Simulation summary

w-BN (11-20) (space group No. 186), 8.9 Å thick film by WC → electron affinity 2.89 eV; vs expt.: BN (cubic, F-43m): electron affinity = -0.3 eV